DFT results

Within r²SCAN, Fe substituting for W in W2B (space group I4/mcm) (25% Fe) is found to have a lattice parameter a of 5.487 Å, a c of 4.624 Å, an average nearest-neighbor distance at the 15-coordinate dopant site of 2.709 Å and a volume change per atom of -5.400 %.
A F_N center in Ba2RuZnN (space group P4/mmm) (1/6 substitution) was studied in r²SCAN, where its energy of substitution equals -2.5 eV.
The (11-20) surface of Zr2Nb2CN3 (space group R3m) (4.8 Å film) was studied in r²SCAN, where its density of states within about 0.2 eV of the Fermi energy equals 0.453 states/eV per atom.
A Ga_Sn center (site 1 of 3) in Ba2AgIn3Sn4 (space group C222) (1/12 substitution) was studied in optB88-vdW, where its density of states within about 0.4 eV of the Fermi energy equals 0.352 states/eV per atom.
Within PET-OMat-S (machine-learned potential), La4Zr3ScBi2Sb2 (space group C2) is found to have a modulus of rigidity (Hill average) of 28.41 GPa, a Hill-averaged Young's modulus of 74.25 GPa, a Γ-point frequency of the computational cell's topmost phonon branch of 207.9 cm-1, a ν_VRH of 0.307, a polycrystalline longitudinal sound velocity of 3.729 km/s and a speed of sound (shear waves, polycrystal) of 1.970 km/s.
Within N12, the (001) face of RhAg8 (space group I4/mmm) (6.1 Å thick) (remark: doubtful: it includes the strain energy of another functional's geometry) is found to have a surface energy σ of 1.1 J/m².
ordered W0.625Mo0.375 (space group P4/mmm) was studied in vdW-DF3-opt2 (remark: doubtful), where its density of states within about 0.2 eV of the Fermi energy equals 0.485 states/eV per atom.
Within r²SCAN, Ga substituting for Sn (site 1 of 2) in Sn2Ge9Si (space group P3m1) (1 in 8) is found to have a lattice parameter a of 4.086 Å, a c of 20.10 Å, an average nearest-neighbor distance at the 4-coordinate dopant site of 2.438 Å and a volume change per atom of -1.509 %.